DFT results

r2SCAN+rVV10//rev-vdW-DF2 gives the reaction Al(Me-amd)Cl2* → Al(Me-amd)Cl* + Cl* on Al-terminated RuAl(100) (Me-amd: N,N'-dimethylacetamidinate) (remark: this method puts whole depositions too far uphill) a ΔE_rxn (species adsorbed separately) of 0.77 eV.